Hf5TiN6 (hafnium titanium nitride) (space group P-6m2), Ti_Hf[0] defect (site 1 of 3), 48-atom simulation cell / DFT-PBEsol / electronic DOS in a window of about ±0.4 eV centered on the Fermi energy 0.265 states/eV per atom
La3Sb (lanthanum antimonide) (space group Pm-3m), (111) surface plane, 8.5 Å thick film / DFT-HSE06 / calculated energy gap 0.0 eV